Computed values

| crystal | functional | remark | result |
|---|---|---|---|
| P6/mmm TaB2(0001) on P63/mmc WS2(0001) | r²SCAN+rVV10 | this method failed a lab check: work of separation | work of separation per unit area 2.19 J m-2 |
| cubic ZnFe2O4(100) on top of tetragonal AgAlS2(101) | r²SCAN+rVV10 | - | work of separation per unit area 1.93 J m-2; minimum atom–atom distance between film and substrate 1.74 Å; interfacial dipole 0.449 eV |
| P63mc ZnS(0001)B [4H polytype] on F-43m AlP(111)A | r²SCAN+rVV10 | - | work of separation per unit area 2.49 J m-2; minimum atom–atom distance between film and substrate 2.28 Å; interfacial dipole 0.614 eV |
| cubic ZrW2(111) on top of hexagonal Pd2Si(11-21) | r²SCAN+rVV10 | - | work of separation per unit area 4.42 J m-2; minimum atom–atom distance between film and substrate 2.45 Å; contact potential -0.162 eV |
| P-3m1 Pd3P2S8(0001) on Fm-3m CaF2(111) | r²SCAN+rVV10 | - | work of separation per unit area 0.0878 J m-2; minimum atom–atom distance between film and substrate 2.92 Å; interfacial dipole -0.00242 eV |
| Ir(111) on Sr-ended SrSnO3(010) (orthorhombic perovskite structure) | r²SCAN+rVV10 | this method failed a lab check: a work of adhesion's change between two substrates | interface separation energy 0.930 J m-2; work of adhesion (lesser of the work of separation and twice the metal surface energy) 0.930 J m-2; equilibrium contact angle 133 ° |
| P63/mmc MgMoN2(0001) on P63/mmc WSe2(0001) | r²SCAN+rVV10 | - | work of separation per unit area 0.797 J m-2; minimum atom–atom distance between film and substrate 2.76 Å; interfacial dipole -0.810 eV |
| trigonal MgAl2C2(0001) on top of hexagonal ZnO(0001)B, fit 3 | r²SCAN+rVV10 | - | work of separation per unit area 2.90 J m-2; minimum atom–atom distance between film and substrate 1.81 Å; interfacial dipole -1.77 eV |
| cubic Pd(110) on top of cubic Mo(110) | r²SCAN+rVV10 | - | work of separation per unit area 4.86 J m-2; minimum atom–atom distance between film and substrate 2.54 Å; contact potential 0.251 eV |
| tetragonal MgF2(110) on top of orthorhombic SrZnO2(001) | r²SCAN+rVV10 | - | work of separation per unit area 1.07 J m-2; minimum atom–atom distance between film and substrate 2.01 Å; interfacial dipole 1.43 eV |
| rhombohedral Ti5Al2C3(0001) on top of cubic Au(100), fit 2 | r²SCAN+rVV10 | - | work of separation per unit area 4.34 J m-2; minimum atom–atom distance between film and substrate 2.66 Å; contact potential -0.330 eV |
| cubic CoSi2(111) on top of cubic ZrO2(111), fit 2 | r²SCAN+rVV10 | this method failed a lab check: work of separation | work of separation per unit area 1.19 J m-2 |
| orthorhombic ScAlN2(110) [wurtzite (10-10)] on top of tetragonal CuAlTe2(110) | r²SCAN+rVV10 | - | work of separation per unit area 1.29 J m-2; minimum atom–atom distance between film and substrate 1.82 Å; interfacial dipole -1.86 eV |
| Fm-3m Cs2TeBr6(100) on Pnma Ba3GeO(010) | r²SCAN+rVV10 | - | work of separation per unit area 1.37 J m-2; minimum atom–atom distance between film and substrate 3.16 Å; interfacial dipole 2.59 eV |
| monoclinic InNbO4(010) on top of 4H SiC(11-20) | r²SCAN+rVV10 | - | work of separation per unit area 3.31 J m-2; minimum atom–atom distance between film and substrate 1.67 Å; interfacial dipole 0.131 eV |
| cubic LaPb3(111) on top of cubic PrB6(111) | r²SCAN+rVV10 | - | work of separation per unit area 1.01 J m-2; minimum atom–atom distance between film and substrate 2.63 Å; contact potential -0.359 eV |
| rhombohedral Bi(0001) on top of trigonal Mg4Ta2O9(0001) | r²SCAN+rVV10 | this method failed a lab check: work of separation | work of separation per unit area 0.371 J m-2 |
| In(101) on top of B-type pentoxide-type Ta2O5(100) | r²SCAN+rVV10 | this method failed a lab check: a work of adhesion's change between two substrates | interface separation energy 0.510 J m-2; work of adhesion (lesser of the work of separation and twice the metal surface energy) 0.513 J m-2; equilibrium contact angle 90.4 ° |
| trigonal Sc2C(0001) on top of cubic BAs(110), fit 3 | r²SCAN+rVV10 | this method failed a lab check: work of separation | work of separation per unit area 3.14 J m-2 |
| cubic SrMg(111) on top of orthorhombic Cr3C(010) | r²SCAN+rVV10 | - | work of separation per unit area 2.59 J m-2; minimum atom–atom distance between film and substrate 2.55 Å; contact potential -1.72 eV |
| tetragonal BaSrTi2O6(100) [perovskite (110)] on top of orthorhombic Sb2S3(100) | r²SCAN+rVV10 | - | work of separation per unit area 0.362 J m-2; minimum atom–atom distance between film and substrate 2.01 Å; interfacial dipole -0.415 eV |
| Im-3m Nb(111) on P-3m1 La2O3(0001) | r²SCAN+rVV10 | this method failed a lab check: work of separation | work of separation per unit area 1.79 J m-2 |
| monoclinic Sr2B2O5(001) on top of monoclinic GdTaO4(001) | r²SCAN+rVV10 | - | work of separation per unit area 1.31 J m-2; minimum atom–atom distance between film and substrate 2.22 Å; interfacial dipole -2.23 eV |
| orthorhombic Cu3Al(001) on top of hexagonal CdS(10-10) | r²SCAN+rVV10 | this method failed a lab check: work of separation | work of separation per unit area 1.06 J m-2 |
| orthorhombic HfTe5(010) on top of hexagonal WC(10-11) | r²SCAN+rVV10 | - | work of separation per unit area 1.57 J m-2; minimum atom–atom distance between film and substrate 2.71 Å; contact potential 0.386 eV |
| Fm-3m LaS(100) on P63mc MoN(10-10) | r²SCAN+rVV10 | - | work of separation per unit area 2.24 J m-2; minimum atom–atom distance between film and substrate 2.55 Å; contact potential -2.40 eV |
| tetragonal HfSiO4(101) on top of cubic ZnSe(110) | r²SCAN+rVV10 | - | work of separation per unit area 0.581 J m-2; minimum atom–atom distance between film and substrate 1.98 Å; interfacial dipole -1.22 eV |
| tetragonal Pt2Si(101) on top of monoclinic AlNbO4(20-1), fit 3 | r²SCAN+rVV10 | this method failed a lab check: work of separation | work of separation per unit area 0.637 J m-2 |
| cubic CaF2(110) on top of cubic ThO2(110), fit 2 | r²SCAN+rVV10 | - | work of separation per unit area 2.17 J m-2; minimum atom–atom distance between film and substrate 2.37 Å; interfacial dipole 0.257 eV |
| tetragonal TiAl(101) on top of orthorhombic MgTi2O5(001) | r²SCAN+rVV10 | this method failed a lab check: work of separation | work of separation per unit area 1.90 J m-2 |
| cubic SrTiO3(100) on top of orthorhombic Au2O3(010), fit 3 | r²SCAN+rVV10 | - | work of separation per unit area 1.90 J m-2; minimum atom–atom distance between film and substrate 1.93 Å; interfacial dipole -0.839 eV |
| orthorhombic Pd2B(010) on top of W(100) [Im-3m] | r²SCAN+rVV10 | - | work of separation per unit area 4.39 J m-2; minimum atom–atom distance between film and substrate 2.28 Å; contact potential 0.384 eV |